DFT results

PdMn2S4 [Fd-3m, cubic]; DFT-HSE06; computed band gap 0.00 eV
MnLaBaO4 [Pnma, orthorhombic]; DFT-HSE06; computed band gap 3.40 eV
Re5Dy12C15 [P-62m, hexagonal]; DFT-r2SCAN (remark: 4f levels left out); computed band gap 0.00 eV
Rb3ScAs2O8 [P-3m1, trigonal]; DFT-HSE06; computed band gap 5.78 eV